Calculated properties

PBEsol+D3(BJ) predicts that a Zn atom occupying an In lattice site (next to 1 In and 3 Te) in Ga2In2STe3 [P3m1, No. 156] (1/8 substitution) (remark: doubtful: a missing or small moment may come from starting with too little spin, or none) has a net spin moment of the cell of 0.000 μB and a largest spin moment on one atom of 0.000 μB.

DFT (PBEsol) gives a neutral vacant Ge site (site 2 of 2) in Ge3Si3N8 [C2, No. 5] (28-atom supercell) a net spin moment of the cell of 4 μB and a largest spin moment on one atom of 0.462 μB.

HSEsol gives an Al atom occupying a Si lattice site (site 4 of 9) in GeSi9 [R3m, No. 160] (1/36 substitution) (remark: doubtful) a net spin moment of the cell of 0.000 μB and a largest spin moment on one atom of 0.000 μB.

vdW-DF-cx predicts that a S atom occupying an O lattice site (site 1 of 2) in manganese chromite (MnCr2O4) [I41md, No. 109] (1/16 substitution) has a net spin moment of the cell of 0.000 μB and a largest spin moment on one atom of 4.278 μB.